DFT results

crystal	space group	functional	result
Rb4MnBr6	R-3c	r2SCAN+U+rVV10	mean atoms-in-molecules (AIM) charge on Rb 0.84 e; mean atoms-in-molecules (AIM) charge on Mn 1.35 e; mean atoms-in-molecules (AIM) charge on Br -0.79 e
Ti$_{20}$Al$_3$Si$_9$	Pm	r2SCAN	mean atoms-in-molecules (AIM) charge on Ti 1.07 e; mean atoms-in-molecules (AIM) charge on Al -1.28 e; mean atoms-in-molecules (AIM) charge on Si -1.96 e
Cs$_3$Cr$_2$Se$_4$	C2/c	r2SCAN+rVV10	mean atoms-in-molecules (AIM) charge on Cs 0.77 e; mean atoms-in-molecules (AIM) charge on Cr 1.09 e; mean atoms-in-molecules (AIM) charge on Se -1.12 e
Sc$_6$Cu$_5$Si	Cmmm	r2SCAN	mean atoms-in-molecules (AIM) charge on Sc 1.49 e; mean atoms-in-molecules (AIM) charge on Cu -1.42 e; mean atoms-in-molecules (AIM) charge on Si -1.86 e